## Lu-doped wurtzite AlN with Lu on 8.33% of cation sites, (0001) film at +2% biaxial strain, one quasi-random Al44Lu4N48 cell
r²SCAN results
remark: the same calculation in r2SCAN+rVV10 missed its lab check
high-frequency relative permittivity ε_∞ perpendicular to c: 4.45
ε_∞,∥: 4.61